Within r2SCAN on HSE06 geometries, interstitial Ni in 4H-SiC in P63mc (4H polytype, charge +1, spin 1/2, about Cs symmetry) is found to have a net spin on all the C atoms of 0.51 electrons, a net spin on all the Ni atoms of 0.44 electrons and a net spin on all the Si atoms of 0.05 electrons.
C on O's site in beta-Ga2O3 in C2/m (charge +1, spin 1/2, on the O site with 3 Ga at a mean 1.87 Å, about Cs symmetry) was studied in DD-PBE0 on HSE06 geometries (remark: this charge is never the stable one), where its net spin on all the C atoms equals 0.61 electrons, its net spin on all the Ga atoms equals 0.12 electrons and its net spin on all the O atoms equals 0.27 electrons.